At the TASK level, oxygen-vacancy–sulfur complex near the interface of an amorphous HfO2 film on amorphous In3GaZn2O8 (0.5 Å into the amorphous In3GaZn2O8 from interface 1) (remark: one site in one model; shallow levels aren't counted; includes a wider rearrangement of the stack; a more oxidized form may be more stable; a charge that is stable in HSE06 wasn't tried in r2SCAN) shows a stable charge state at the a-In3GaZn2O8 VBM of 6 e.